Calculated properties

[r²SCAN ΔSCF] zinc blende CdTe (F-43m, no. 216), chlorine atom occupying a tellurium lattice site adjacent to an arsenic atom occupying a tellurium lattice site (Cl_{Te}–As_{Te}), charge 0, atom: Cd with 1 As at 2.54 Å and 2 Te at 2.82 Å, 2.5 Å from the defect (remark: such values missed their lab check, which had only other elements): Cd 3d XPS chemical shift relative to the defect-free host = 0.01 eV, initial-state Cd 3d binding-energy shift with respect to the pristine crystal = -0.05 eV, final-state term of the Cd 3d CLS (referenced to the defect-free bulk) = 0.06 eV